According to DFT (LDA), ordered BaSe1.5S0.5 (Pc) has a formation energy from the elements of -1.46 eV per atom.